LDA predicts that the (001) CsHf2Te3Se surface (P21/m) has a specific surface energy of 0.19 J/m2.